At the r²SCAN level, Cu3Au-type TiIr3 shows a bulk elastic modulus of 320 GPa.
At the LDA level, copper germanium telluride (space group #44) shows a net magnetization of 0.00 Bohr magnetons per atom.